substitutional In on Si site 4 (1 Ti and 4 Si neighbors) in layer 2 of the a-Ti0.50Si0.50/Si interface (sample 15) by a tunnelling model on HSE06+SOC → log10(ρc [Ω·cm²]) -8.92